Simulation summary

| compound | space group | theory | result |
|---|---|---|---|
| CuZn2AlS4 | I-42m | r2SCAN+rVV10 | maximum M$_2$ (longitudinal acoustic mode) 1.69 10⁻¹⁵ s³/kg; max. Brillouin FOM (n⁷p²/ρv) 140.7 10⁻⁹ m² s/kg; pressure coefficient of the mean refractive index 1.55 10⁻³ per GPa; maximum stress-optic coefficient 20.58 per TPa |
| ordered ZnTe$_{0.25}$S$_{0.75}$ | P$\bar{4}$3m, no. 215 | r2SCAN+rVV10 | maximum M$_2$ (longitudinal acoustic mode) 2.84 10⁻¹⁵ s³/kg; max. Brillouin FOM (n⁷p²/ρv) 58.0 10⁻⁹ m² s/kg; pressure coefficient of the mean refractive index -0.06 10⁻³ per GPa; maximum stress-optic coefficient 20.79 per TPa |
| forsterite (Mg$_2$SiO$_4$) | - | r2SCAN+rVV10 | maximum M$_2$ (longitudinal acoustic mode) 0.10 10⁻¹⁵ s³/kg; max. Brillouin FOM (n⁷p²/ρv) 9.0 10⁻⁹ m² s/kg; pressure coefficient of the mean refractive index 0.38 10⁻³ per GPa; maximum stress-optic coefficient 1.69 per TPa |
| Cu$_2$ZnSiS$_4$ | Pc, no. 7 | r2SCAN+rVV10 | maximum M$_2$ (longitudinal acoustic mode) 3.92 10⁻¹⁵ s³/kg; max. Brillouin FOM (n⁷p²/ρv) 346.6 10⁻⁹ m² s/kg; pressure coefficient of the mean refractive index 3.44 10⁻³ per GPa; maximum stress-optic coefficient 19.7 per TPa |
| AgBC$_4$N$_4$ | P$\bar{4}$3m, no. 215 | r2SCAN+rVV10 | maximum M$_2$ (longitudinal acoustic mode) 18.40 10⁻¹⁵ s³/kg; max. Brillouin FOM (n⁷p²/ρv) 635.6 10⁻⁹ m² s/kg; pressure coefficient of the mean refractive index 18.43 10⁻³ per GPa |
| ordered Mg$_{0.25}$Zn$_{0.75}$S | P$\bar{4}$3m, no. 215 | r2SCAN+rVV10 | maximum M$_2$ (longitudinal acoustic mode) 0.98 10⁻¹⁵ s³/kg; max. Brillouin FOM (n⁷p²/ρv) 49.0 10⁻⁹ m² s/kg; pressure coefficient of the mean refractive index 0.83 10⁻³ per GPa; maximum stress-optic coefficient 16.91 per TPa |
| NaZn$_2$InTe$_4$ | I$\bar{4}$2m, no. 121 | r2SCAN+rVV10 | maximum M$_2$ (longitudinal acoustic mode) 36.91 10⁻¹⁵ s³/kg; max. Brillouin FOM (n⁷p²/ρv) 12.6 10⁻⁹ m² s/kg; pressure coefficient of the mean refractive index -4.58 10⁻³ per GPa; maximum stress-optic coefficient 55.9 per TPa |
| PbZrO4 | I41/a | r2SCAN+rVV10 | maximum M$_2$ (longitudinal acoustic mode) 12.39 10⁻¹⁵ s³/kg; max. Brillouin FOM (n⁷p²/ρv) 938.4 10⁻⁹ m² s/kg; pressure coefficient of the mean refractive index -4.82 10⁻³ per GPa |
| Ag$_2$InGaTe$_2$Se$_2$ | C2, no. 5 | r2SCAN+rVV10 | maximum M$_2$ (longitudinal acoustic mode) 55.50 10⁻¹⁵ s³/kg; max. Brillouin FOM (n⁷p²/ρv) 199.7 10⁻⁹ m² s/kg; pressure coefficient of the mean refractive index -7.62 10⁻³ per GPa; maximum stress-optic coefficient 67.79 per TPa |
| Ga$_2$Ge$_2$O$_7$ | C2/c, no. 15 | r2SCAN+rVV10 | maximum M$_2$ (longitudinal acoustic mode) 1.66 10⁻¹⁵ s³/kg; max. Brillouin FOM (n⁷p²/ρv) 48.6 10⁻⁹ m² s/kg; pressure coefficient of the mean refractive index 2.14 10⁻³ per GPa; maximum stress-optic coefficient 5.60 per TPa |
| chalcopyrite BeGeAs$_2$ | - | r2SCAN+rVV10 | maximum M$_2$ (longitudinal acoustic mode) 21.69 10⁻¹⁵ s³/kg; max. Brillouin FOM (n⁷p²/ρv) 306 10⁻⁹ m² s/kg; pressure coefficient of the mean refractive index -10.75 10⁻³ per GPa; maximum stress-optic coefficient 17.06 per TPa |
| BaZrN$_2$ | P4/nmm, no. 129 | r2SCAN+rVV10 | maximum M$_2$ (longitudinal acoustic mode) 18.06 10⁻¹⁵ s³/kg; max. Brillouin FOM (n⁷p²/ρv) 207 10⁻⁹ m² s/kg; pressure coefficient of the mean refractive index 5.18 10⁻³ per GPa; maximum stress-optic coefficient 22.13 per TPa |
| hexagonal YInO$_3$ | P6$_3$cm, no. 185 | r2SCAN+rVV10 | maximum M$_2$ (longitudinal acoustic mode) 0.62 10⁻¹⁵ s³/kg; max. Brillouin FOM (n⁷p²/ρv) 8.8 10⁻⁹ m² s/kg; pressure coefficient of the mean refractive index -1.22 10⁻³ per GPa; maximum stress-optic coefficient 3.58 per TPa |
| La(CO3)F | P-62m | r2SCAN+rVV10 | maximum M$_2$ (longitudinal acoustic mode) 0.54 10⁻¹⁵ s³/kg; max. Brillouin FOM (n⁷p²/ρv) 31.9 10⁻⁹ m² s/kg; pressure coefficient of the mean refractive index 2.33 10⁻³ per GPa; maximum stress-optic coefficient 2.20 per TPa |
| AgCdInS3 | Cm | r2SCAN+rVV10 | maximum M$_2$ (longitudinal acoustic mode) 22.69 10⁻¹⁵ s³/kg; max. Brillouin FOM (n⁷p²/ρv) 425 10⁻⁹ m² s/kg; pressure coefficient of the mean refractive index -1.34 10⁻³ per GPa; maximum stress-optic coefficient 55.83 per TPa |
| βII-Li$_3$VO$_4$ | - | r2SCAN+rVV10 | maximum M$_2$ (longitudinal acoustic mode) 1.64 10⁻¹⁵ s³/kg; max. Brillouin FOM (n⁷p²/ρv) 111 10⁻⁹ m² s/kg; pressure coefficient of the mean refractive index 5.63 10⁻³ per GPa; maximum stress-optic coefficient 3.29 per TPa |